Computed values

Crystal & Symmetry & System & Functional & Unit cell dimension a [angstrom] & c [angstrom] & Mean distance between the dopant and its 4 nearest neighbours [angstrom] & Relative variation of the volume per atom [%] \\
\hline
ZnCu$_{2}$Zr$_{2}$ & No. 127 & Li substitutional on Zn, substituted fraction x = 1/6 & DFT (r2SCAN) & 6.961 & 3.512 & 2.726 & 0.673 \\